Calculated properties

Formula & Space group & Method & Computed largest spacing between adjacent energy levels near the Fermi level [eV] & Computed occupied-unoccupied gap [eV] \\
\hline
WMo3Se3S3Te2 & Pm & HSE06@PBE & 1.077 & 1.077 \\